rhombohedral ZnTlGaO₄ in R3m, N_O defect (next to 1 Ga), 1-in-16 replacement
functional: PBE
total magnetic moment per cell: 1 μB
maximum local spin moment: 0.337 μB

MnOF in Pnma, sheet, 2 layers
functional: rev-vdW-DF2
net spin moment: 1.33 Bohr magnetons per atom

Cs2Pb2BrCl5 in I4/mmm
functional: PET-MAD-S 1.6+D3(BJ) (machine-learned potential)
average volume per atom: 36.8 Å³/atom

monoclinic Cs₃RbSe₆ in Cm
functional: MACE-MPA-0 (machine-learned potential)
remark: doubtful: it relaxed to a cell whose proportions differ from the given one's by over 8%
average volume per atom: 40.4 Å³/atom

tetragonal BaZnAsF (100) in P4/nmm, 6.3 Å thick layer
functional: PBEsol
IP: 3.50 eV

trigonal VSe₂ in P-3m1, 2D sheet, 1L nanosheet
functional: PBE+D3(BJ)
⟨d_NN⟩: 2.479 Å
vertical distance between the top and bottom atoms: 3.186 Å
a: 3.291 Å

ScSnSbTe4 in R3m, sheet, 1 layer
functional: rev-vdW-DF2
remark: doubtful
electron affinity: 4.00 eV

zinc blende SiGe (110), H-passivated thin film, t = 4.0 Å
functional: PW91
electron affinity: 2.79 eV